At the DFT (r2SCAN) level, monoclinic N<sub>4</sub>NpSm<sub>3</sub> (space group P2/c) shows a closest Np–N contact distance of 2.42 Å and a closest Sm–N contact distance of 2.49 Å.

According to DFT (r2SCAN), tetragonal CoCu<sub>2</sub>In<sub>2</sub>PdZr<sub>2</sub> (space group P-4m2) has a mean Bader basin volume V<sub>Bader</sub> of Zr of 14.2 Å^3, a mean Bader basin volume V<sub>Bader</sub> of Co of 16.3 Å^3, a mean Bader basin volume V<sub>Bader</sub> of Pd of 20.1 Å^3, a mean Bader basin volume V<sub>Bader</sub> of Cu of 15.5 Å^3 and a mean Bader basin volume V<sub>Bader</sub> of In of 18.5 Å^3.

According to r2SCAN+U, monoclinic Cu<sub>5</sub>Mg<sub>4</sub>O<sub>18</sub>Te<sub>3</sub> (space group C2/c) has a Cu spin moment magnitude (with SOC) of 0.71 μB.

At the hybrid DFT (HSE06) level, monoclinic Cl<sub>4</sub>CuRbTl (space group P2<sub>1</sub>/m) shows a calculated E<sub>g</sub>^dir of 2.21 eV and a bandgap calculated with spin–orbit coupling (SOC) of 2.14 eV.

At the DFT (r2SCAN) level, La3Ge4 (space group Cmcm) shows a lanthanum 5d occupation number per atom of 2.1, an E<sub>F</sub>-referenced center of mass of the occupied La 5d partial DOS of -2.04 eV, a lanthanum 4f occupation number per atom of 0.1, an E<sub>F</sub>-referenced center of mass of the occupied La 4f partial DOS of -1.44 eV, a germanium 4s occupation number per atom of 1.4 and an E<sub>F</sub>-referenced center of mass of the occupied Ge 4s partial DOS of -7.94 eV.

At the r2SCAN+rVV10 level, tetragonal Al<sub>2</sub>Cl<sub>8</sub>Yb (space group I4<sub>1</sub>/acd) shows an enthalpy of formation of -2.07 eV/atom.

At the DFT (r2SCAN) level, monoclinic Ag<sub>3</sub>CuF<sub>8</sub>Na<sub>3</sub> (space group C2/m) shows an effective density of states for holes at T = 300 K of 6.6e+20 per cm³, a separation of the two highest valence bands in the VBM spin channel of 0.14 eV and a magnitude of the VBM offset between spin channels of 0.20 eV.

At the DFT (r2SCAN) level, orthorhombic AlGa<sub>4</sub>La (space group Cmcm) shows a DOS at the Fermi level of 0.39 per eV per atom.

According to DFT (r2SCAN), Sc4O5 (space group I4/m) has an abs. cross section per particle volume (small sphere in water, 400–700 nm) of 46 μm²/μm³ and an abs. cross section per particle volume (small sphere in water, 700–1350 nm) of 13 μm²/μm³.

According to DFT (r2SCAN), monoclinic Al<sub>9</sub>CaFe<sub>3</sub> (space group C2/m) has a stiffness coefficient c<sub>44</sub> of 91.6 GPa, a stiffness coefficient c<sub>55</sub> of 63.7 GPa, a stiffness coefficient c<sub>66</sub> of 70.2 GPa, a stiffness coefficient c<sub>15</sub> of 4.2 GPa, a stiffness coefficient c<sub>25</sub> of -11.7 GPa and a stiffness coefficient c<sub>35</sub> of 2.1 GPa.

At the hybrid DFT (HSE06) level, orthorhombic FrO<sub>6</sub>SbTe (space group Imma) shows a calculated E<sub>g</sub>^dir of 2.87 eV, a bandgap calculated with spin–orbit coupling (SOC) of 2.48 eV and a calculated SOC-corrected minimum direct gap of 2.87 eV.

According to DFT (r2SCAN), monoclinic AuNiY (space group C2/m) has an average volume per atom of 18.7 Å3/atom.

At the DFT (r2SCAN) level, rhombohedral NPtTi<sub>3</sub> (space group R-3c) shows a Ti-site V<sub>zz</sub> of -6.51 ×10²¹ V/m², a η<sub>Q</sub>(Ti) of 0.10, a magnitude of the Ti quadrupole coupling constant of 38.9 MHz, a maximum titanium nuclear quadrupole resonance (NQR) frequency of 8.32 MHz, a N-site V<sub>zz</sub> of 0.12 ×10²¹ V/m² and a η<sub>Q</sub>(N) of 0.00.

According to DFT (r2SCAN), hexagonal Ga<sub>2</sub>Ni<sub>3</sub>Y (space group P6/mmm) has a closest Ni–Ga contact distance of 2.42 Å, a Ni–Ni nearest-neighbor distance of 2.47 Å, a closest Y–Ni contact distance of 2.76 Å and a closest Y–Ga contact distance of 3.04 Å.

At the hybrid DFT (HSE06) level, monoclinic BaPb<sub>5</sub>S<sub>6</sub> (space group C2/m) shows a calculated VBM–CBM gap of 1.56 eV.

According to r2SCAN+rVV10, monoclinic Sb<sub>8</sub>Se<sub>24</sub>Sn<sub>5</sub>Tl<sub>4</sub> (space group C2/m) has a Se 4p projected DOS at the Fermi level (states/eV per Se atom) of 0.10.